Ag3AuIn (Pnma)
functional: r2SCAN
volume: 18.3 Å³/atom

orthorhombic PbMgF₄ (Cmc2₁)
functional: r2SCAN
mean electron mass: 0.82 m_e